At the r2SCAN+rVV10 level, C₁₈H₁₅N₃O [P2₁, no. 4] shows a field gradient Vzz (O) of 17.1 ×10²¹ V/m², a field gradient's asymmetry (O) of 0.66, a quadrupole coupling size (O) of 10.6 MHz and a highest NQR line (O) of 2.96 MHz.

At the DFT (r2SCAN) level, Zr₂Mn₄Al₃C₃ [C2/c, no. 15] shows a largest spin moment within a sphere of 2.27 μB and a best other order less best altermagnet of -13 meV per magnetic atom.

According to r2SCAN+rVV10 shifted to the HSE06 gap, Ta₂Sb₂S₇ [Imm2, no. 44] has a refractive index at 589 nm (along a) of 3.02, a refractive index at 589 nm (along b) of 4.48 and a refractive index at 589 nm (along c) of 2.40.

At the DFT (r2SCAN) level, Ca₄AuN₂ [Cmcm, no. 63] shows an interband ε2 (0.5 eV) of 13, an interband ε2 (0.75 eV) of 3.7, an interband ε2 (1 eV) of 2.5, an interband ε2 (1.25 eV) of 1.5, an interband ε2 (1.5 eV) of 2.8 and an interband ε2 (2 eV) of 6.2.

At the DFT (r2SCAN) level, Rb₃EuSi₂O₇ [P6₃/mmc, no. 194] shows a calculated least direct gap of 0.68 eV.

At the DFT (r2SCAN) level, Ba₂AgGa [P2₁/m, no. 11] shows a mean Bader charge (Ba) of 1.08 e, a mean Bader charge (Ag) of -1.03 e and a mean Bader charge (Ga) of -1.14 e.

According to DFT (r2SCAN), Hf₃Pd₂CuZn₃ [P6̄2m, no. 189] has a shear modulus of 49.5 GPa, a Young's modulus of 133 GPa, a Poisson ratio of 0.35, a density of 11.3 g/cm³, a hydrostatic bulk modulus of 144 GPa and a universal anisotropy index of 1.6.

At the DFT (r2SCAN) level, SrRhPtGa₂ [I4̄m2, no. 119] shows a calculated band gap with spin-orbit coupling of 0.00 eV.

According to DFT (r2SCAN), Ni3SiP [Pmc21] has an interband ε2 (3 eV) of 11 and an interband ε2 (5 eV) of 9.4.

According to hybrid DFT (HSE06), K₃BiNp₂Se₆ [C2/m, no. 12] has a calculated band gap of 2.46 eV.

According to DFT (r2SCAN), CuRhSiS₄ [Imma, no. 74] has a distance to the next valence band of 0.00 eV.

At the DFT (r2SCAN) level, Cu₂CoGeSe₄ [Pmn2₁, no. 31] shows an electrons per atom (filled shells, Ge 4p) of 2.2, an electrons per atom (filled shells, Se 4p) of 4.7 and a band centre from the valence band top (filled shells, Se 4p) of -3.81 eV.

At the DFT (r2SCAN) level, Sr2Cu4Sn3Ge [P-4m2] shows a volume of 21.2 Å³/atom.

According to DFT (r2SCAN), Ce₅NdN₆ [C2/m, no. 12] has an electrons per atom (filled shells, Ce 5d) of 1.6, a band centre from the Fermi level (filled shells, Ce 5d) of -2.80 eV, an electrons per atom (filled shells, Ce 4f) of 1.0, a band centre from the Fermi level (filled shells, Ce 4f) of -0.98 eV, an electrons per atom (filled shells, Nd 5d) of 1.6 and a band centre from the Fermi level (filled shells, Nd 5d) of -2.54 eV.

According to DFT (r2SCAN), NdOs₂B₂ [Fddd, no. 70] has an energy of formation of -0.51 eV/atom.

At the r2SCAN+rVV10 level, TlIrO₃ [R3̄, no. 148] shows a log moment slope with log volume of 5.08 and a hydrostatic bulk modulus of 38.1 GPa.

At the DFT (r2SCAN) level, CePtSn [Pnma, no. 62] shows an elastic constant (C11) of 141 GPa, an elastic constant (C12) of 57.0 GPa, an elastic constant (C13) of 66.9 GPa, an elastic constant (C22) of 165 GPa, an elastic constant (C23) of 102 GPa and an elastic constant (C33) of 157 GPa.

According to DFT (r2SCAN), SrY₂AgAu₂In₃ [Amm2, no. 38] has a mean Bader charge (Sr) of 1.34 e, a mean Bader charge (Y) of 1.72 e, a mean Bader charge (Ag) of -0.86 e, a mean Bader charge (Au) of -1.62 e and a mean Bader charge (In) of -0.22 e.

At the DFT (r2SCAN) level, TiNiH3 [Cmcm] shows a mean Bader basin volume (Ti) of 9.1 Å³, a mean Bader basin volume (Ni) of 11.5 Å³ and a mean Bader basin volume (H) of 4.5 Å³.

At the DFT (r2SCAN) level, La₃Cu₄Zn₄ [Immm, no. 71] shows an interband ε2 (3 eV) of 9.5 and an interband ε2 (5 eV) of 5.6.

At the r2SCAN+rVV10 level, AgBrF5 [P-1] shows a calculated least direct gap of 0.81 eV.

At the DFT (r2SCAN) level, Hf₄AlBi₂ [I4/mcm, no. 140] shows an electrons per atom (filled shells, Hf 5d) of 3.1, a band centre from the Fermi level (filled shells, Hf 5d) of -1.83 eV, an electrons per atom (filled shells, Al 3p) of 2.4, a band centre from the Fermi level (filled shells, Al 3p) of -2.90 eV, an electrons per atom (filled shells, Bi 6s) of 1.6 and a band centre from the Fermi level (filled shells, Bi 6s) of -11.35 eV.

At the DFT (r2SCAN) level, Ta₄VW₃ [Pmmm, no. 47] shows a calculated band gap of 0.00 eV.

According to r2SCAN+U, CrTiV₂O₆ [R3, no. 146] has an energy of formation of -2.66 eV/atom.

According to r2SCAN+rVV10, K₂Au₂PaTe₄ [C2/m, no. 12] has a sizes of spin moments (with spin-orbit coupling, Pa) of 0.94 μB.

According to hybrid DFT (HSE06), Bi₇Fe₃Ti₃O₂₁ [Cm, no. 8] has a calculated least direct gap of 3.35 eV and a calculated band gap with spin-orbit coupling of 3.15 eV.

According to hybrid DFT (HSE06), Li2Si2O5 [Ccc2] has a calculated least direct gap of 7.24 eV and a calculated band gap with spin-orbit coupling of 7.13 eV.

At the r2SCAN+U+rVV10 level, CsTl2MoBr6 [P21/c] shows a field gradient Vzz (Cs) of -6.85 ×10²¹ V/m², a field gradient's asymmetry (Cs) of 0.88, a quadrupole coupling size (Cs) of 0.568 MHz, a highest NQR line (Cs) of 0.112 MHz, a field gradient Vzz (Tl) of 4.21 ×10²¹ V/m² and a field gradient's asymmetry (Tl) of 0.77.

At the r2SCAN+U level, Ti₂VO₅(OH) [P2₁/c, no. 14] shows a mean electron mass of 6.40 m_e.

At the DFT (r2SCAN) level, BaCmSi₄N₇ [P6₃mc, no. 186] shows a largest spin moment within a sphere of 6.37 μB and a best other order less best altermagnet of -0.9 meV per magnetic atom.

According to DFT (r2SCAN), BaLuGe4N7 [P63mc] has an electrons per atom (filled shells, Ge 4s) of 0.8, a band centre from the valence band top (filled shells, Ge 4s) of -9.69 eV, an electrons per atom (filled shells, Ge 4p) of 1.2, a band centre from the valence band top (filled shells, Ge 4p) of -4.35 eV, an electrons per atom (filled shells, N 2p) of 4.3 and a band centre from the valence band top (filled shells, N 2p) of -2.80 eV.

At the DFT (r2SCAN) level, CaLa [P4/nmm, no. 129] shows a calculated band gap of 0.00 eV.